DFT results

At the DFT (r2SCAN) level, a (010)-oriented surface of TiTa2C3 in Immm, no. 71 shows a specific surface energy of 1.79 J/m2.